Computed values

harmonic transition-state theory on RPBE//rev-vdW-DF2 predicts that CH$_2$CHCHCH$_2$* → CH$_2$CHCHCH* + H* on Ru(10$\bar{1}$5) has a log10(k$_f$/s⁻¹) at 200 °C of 1.6, a log10(k$_f$/s⁻¹) at 300 °C of 3.6, a log10(k$_f$/s⁻¹) at 400 °C of 5.0, a log10(k$_{rev}$/s⁻¹) at 300 °C, per site at unit coverages of 7.8 and a log10 of the reaction probability per gas-surface collision at 300 °C of 0.0.